Computed values

r2SCAN+rVV10 gives the reaction Hf(NMe2)4 → C8H23HfN4* + H* (by C-H scission; Hf(NMe2)4 = tetrakis(dimethylamido)hafnium) at a full inhibitor layer of trichloro(propyl)silane (bound by Si(nPr)Cl3 → SiC3H7Cl* + 2 Cl*; 1.3 per nm²), less one molecule per cell, on bare ruthenium(0001) (1.57 nm² cell) (remark: the inhibitors move aside, over an unknown barrier) a transition-state C–H distance (reacting atoms) of 1.53 angstrom, a transition-state H–Ru distance (reacting atoms) of 1.66 angstrom and a transition-state C–Ru distance (reacting atoms) of 2.29 angstrom. r2SCAN+rVV10 gives the reaction Ru(tmm)(CO)3 → C7H5O3Ru* + H* (by C-H scission; Ru(tmm)(CO)3 = tricarbonyl(trimethylenemethane)ruthenium) at a full inhibitor layer of ethanol (bound by EtOH → C2H5O* + ½ H2; 6.7 per nm²), less one molecule per cell, on bare tungsten(110) (1.48 nm² cell) (remark: other bonds change too; the inhibitors move aside, over an unknown barrier; the reference layer relaxed to a lower form) a transition-state C–H distance (reacting atoms) of 1.48 angstrom, a transition-state H–W distance (reacting atoms) of 1.78 angstrom and a transition-state C–W distance (reacting atoms) of 2.53 angstrom. r2SCAN+rVV10 gives the reaction Ru(EtCp)2 → C14H17Ru* + H* (by C-H scission; Ru(EtCp)2 = bis(ethylcyclopentadienyl)ruthenium) at a full inhibitor layer of bis(dimethylamino)dimethylsilane (bound by SiMe2(NMe2)2 → SiC6H17N2* + ½ H2; 2.0 per nm²), less one molecule per cell, on bare molybdenum(110) (1.54 nm² cell) (remark: an unconfirmed saddle; the inhibitors move aside, over an unknown barrier) a transition-state C–H distance (reacting atoms) of 1.49 angstrom, a transition-state H–Mo distance (reacting atoms) of 1.79 angstrom and a transition-state C–Mo distance (reacting atoms) of 2.27 angstrom.